aluminum nitride, Tc substituting for Al, charge -1, spin 5/2, about C3v symmetry, nucleus: N with 4 Al at 1.89 to 1.90 Å, 3.16 Å from the atom with the most spin / HSE06 / ¹⁴N principal hyperfine coupling constant (smallest in magnitude): 1.94 MHz / intermediate-magnitude principal value of the ¹⁴N hyperfine tensor: 1.94 MHz / ¹⁴N hyperfine A-tensor eigenvalue with the largest absolute value: 3.01 MHz / core spin-polarisation contribution to the ¹⁴N Fermi contact term: -0.19 MHz